DFT-r2SCAN predicts that Cu2Ni3Se8 (C2/m) has a ρλ along the worst axis of 31.8 ×10⁻¹⁶ Ω m².